Within r²SCAN, the Hf_V defect in VCo3 (Pm-3m, no. 221) (12.5% Hf) is found to have an average DOS within approximately ±0.4 eV of the Fermi level of 0.841 states/eV per atom. Within MN15-L, a neutral Zn-on-Ti antisite (11-fold site) in Ti6ZnTe2 (P-62m) (27-atom cell) is found to have an average DOS within approximately ±0.4 eV of the Fermi level of 0.694 states/eV per atom. A neutral Co-on-Mo antisite in MoCo3 (I4/mmm) (32-atom cell) was studied in r²SCAN, where its average DOS within approximately ±0.4 eV of the Fermi level equals 0.899 states/eV per atom, its spin polarization P close to the Fermi level equals -36.22 %, its total magnetization of the cell equals 27.11 μ_B and its largest on-site spin moment equals 2.057 μ_B. NiCo2Ge2 (Pmma, no. 51) was studied in r²SCAN+SOC, where its average DOS within approximately ±0.4 eV of the Fermi level equals 0.641 states/eV per atom. Within HISS, Ni3AuSn2Bi (P1, no. 1) is found to have an average DOS within approximately ±0.4 eV of the Fermi level of 0.317 states/eV per atom. Ta2V6Pd (Immm, no. 71) was studied in vdW-DF2, where its average DOS within approximately ±0.4 eV of the Fermi level equals 1.069 states/eV per atom. Within OFR2, the Au_Pd defect (site 3 of 3) in La2Pd4InSi3 (P-4m2, no. 115) (1 in 16) is found to have an average DOS within approximately ±0.4 eV of the Fermi level of 0.557 states/eV per atom. Within HSE, Ag substituting for Ti in L12 TiAl3 (Pm-3m) (1 in 8) is found to have an average DOS within approximately ±0.4 eV of the Fermi level of 0.386 states/eV per atom. Within HSE, the F_i× defect in WTi3O8 (Pmm2, no. 25) (24-atom cell) is found to have an average DOS within approximately ±0.4 eV of the Fermi level of 0.067 states/eV per atom, a spin polarization P close to the Fermi level of 58.37 %, a total magnetization of the cell of 2.999 μ_B and a largest on-site spin moment of 0.573 μ_B. Within GGA-PBEsol, the Mn_Fe× defect (next to 3 Co, 6 Fe and 3 Mn) in MnFe4Co (P3m1, no. 156) (54-atom cell) is found to have an average DOS within approximately ±0.4 eV of the Fermi level of 1.344 states/eV per atom. W substituting for Nb (site 2 of 2) in Nb2C (Pnma) (1 in 16) was studied in GGA-PBEsol, where its average DOS within approximately ±0.4 eV of the Fermi level equals 0.412 states/eV per atom. Within HSE, a neutral La vacancy (site 1 of 7) in La7RuPt4 (Cm) (36-atom cell) is found to have an average DOS within approximately ±0.4 eV of the Fermi level of 0.610 states/eV per atom.